When the (100) surface of HfNiGe2 in Pmn21 (5.8 Å film) is calculated with r2SCAN, the surface energy is 1.38 J/m^2. When a GaIrRuV(110) slab in F-43m, No. 216 (slab thickness = 6.4 Å) is calculated with MACE-MPA-0 (machine-learned potential), the surface energy is 1.82 J/m^2. When Al₂Si₂O₇ in C2/m, No. 12 is calculated with r²SCAN+D3(BJ), the average volume per atom is 9.7 Å^3/atom. We ran PBEsol on Cu₂AuAg₇Mn in Cm, No. 8 and found that its net magnetization is 0.37 μB per atom. We ran PET-OMat-S (machine-learned potential) on CaB₂C₂ in I4/mcm, No. 140 and found that its formation energy from the elements is -0.37 eV per atom. When a Ni₄NbP₂(001) slab in P4₂/mnm, No. 136 (slab thickness = 8.8 Å) is calculated with LDA (remark: doubtful: it includes the strain energy of another functional's geometry), the surface energy is 2.49 J/m^2. We ran r²SCAN+D3(BJ)-ATM on Zr substituting for Lu in LuCuO2 in R-3m (1 in 7) and found that its substitution energy E_sub is 1.99 eV. When a TlK₂Br₃(010) slab in Immm, No. 71 (slab thickness = 16.3 Å) is calculated with SCAN (remark: doubtful: it includes the strain energy of another functional's geometry), the surface energy is 0.13 J/m^2. When Sr replacing Rb (SrRb) in Ca₂KRbSb₂ in P4mm, No. 99 (substitution level 1/4) is calculated with r2SCAN, the total magnetic moment per cell is 0.999 Bohr magnetons and the largest on-site spin moment is 0.038 Bohr magnetons. When Ru₃TaGe₂ in P4/mmm, No. 123 is calculated with OFR2 (remark: doubtful: it includes the strain energy of another functional's geometry), the formation energy from the elements is -0.25 eV per atom. We ran r²SCAN+rVV10 on Sr substituting for Ba in BaH5O3Cl in P4/nmm (1 in 4) and found that its calculated largest energy gap near the Fermi level is 5.649 eV and its calculated highest occupied to lowest unoccupied eigenvalue gap is 5.649 eV. When a PdCrAs(001) slab in Pnma, No. 62 (slab thickness = 15.1 Å) is calculated with r2SCAN, the net magnetization is 1.08 μB per atom. We ran HSE06 on Ti5MnIr6 in P2/m (remark: not the ground state) and found that its DOS within ~0.4 eV of E_F is 0.382 states/eV per atom, its spin polarization ratio near the Fermi energy is -13.96 % and its largest on-site spin moment is 4.200 Bohr magnetons. We ran EAM (force field) on MgAu₂Pd₃ in Cmmm, No. 65 (remark: doubtful: it relaxed to a cell whose proportions differ from the given one's by over 8%) and found that its K_0 is 137 GPa. When a neutral Co vacancy in Y2RhCoC in P4/mmm (30-atom cell) is calculated with r2SCAN, the DOS within ~0.4 eV of E_F is 0.597 states/eV per atom. When a MgCs₂I₄(100) slab in I4/mmm, No. 139 (slab thickness = 5.8 Å) is calculated with PBEsol, the electron affinity is 2.33 eV. When the (11-20) surface of CsKZn2As2 in P-3m1 (8.4 Å film) is calculated with HSE06, the ionization energy is 3.82 eV. We ran LDA on YRhPdIn in F-43m and found that its DOS within ~0.2 eV of E_F is 0.680 states/eV per atom and its Fermi velocity averaged over the Fermi surface is 4.815 10⁵ m/s. When a neutral O interstitial defect (Oᵢ) in TiBr₂I in Amm2, No. 38 (supercell size: 32 atoms, reference: pure elements) is calculated with r²SCAN+D3(BJ), the formation energy is -2.26 eV. We ran HSE06 on the (11-20) surface of CsScCdBr6 in P312 (10.5 Å film) and found that its calculated minimum vertical band gap is 4.197 eV. When Sn₃Ni₃Ca₂BaGe₆ in Fmm2, No. 42 is calculated with BLYP (remark: doubtful: it includes the strain energy of another functional's geometry), the alloy formation enthalpy from the I4mm parent compounds BaNiSnGe₂ and CaNiSnGe₂ is 5.574 meV/atom. We ran r2SCAN on AuAgSb₂Te₂ in Cm, No. 8 and found that its K_0 is 29 GPa. We ran r2SCAN on S replacing O (SO) (site 1 of 3) in MnNaRb₂O₄ in P2₁/m, No. 11 (substitution level 1/16) and found that its substitution energy E_sub is 1.97 eV. We ran r2SCAN on a neutral Bi vacancy defect (VBi) (site 3 of 3) in bismuth trisulfide in P-1, No. 2 (sulfur-rich, 30 atoms/cell) and found that its formation energy is 1.84 eV.